{"compound": "1T-titanium diselenide", "system": "atomically thin sheet, 1L", "method": "DFT (PBE)", "workfunction [eV]": 5.31}
{"compound": "Ag-Al compound AgAl3", "system": "(11-20) slab, ≈10 Å thick, Ag → Zn substitution at the outermost Ag sites", "method": "RPBE", "workfunction [eV]": 3.78}